Formula, Symmetry, System, Method, Ionization potential [eV]
Mg3TeO6 (magnesium orthotellurate), #148, (11-20) slab, DFT-r2SCAN, 5.78
NaSbTeO6(0001) surface, #163, -, DFT-r2SCAN, 6.94